crystal; space group; functional; centroid of the Cd-projected phonon DOS [cm^-1]; centroid of the O-projected phonon DOS [cm^-1]; centroid of the H-projected phonon DOS [cm^-1]; centroid of the Cl-projected phonon DOS [cm^-1]
Cd(OH)Cl; P63mc; r²SCAN+rVV10; 108; 406; 1649; 162